polar orthorhombic (Pca21) ZrO₂ with La on 12.5% of the cation sites and compensating vacancies on 3.12% of the O sites (σ = 0, Zr₂₈La₄O₆₂ SQS (one configuration), monodomain, direction 1 = longest axis, direction 3 = +P defined from the fluorite structure) was studied in DFT-r2SCAN (remark: not checked against measurements; the polar phase is strongly distorted), where its piezoelectric constant e31 equals -0.54 C/m², its piezoelectric constant e32 equals -0.78 C/m², its piezoelectric constant e15 equals 0.04 C/m² and its piezoelectric constant e24 equals 0.70 C/m².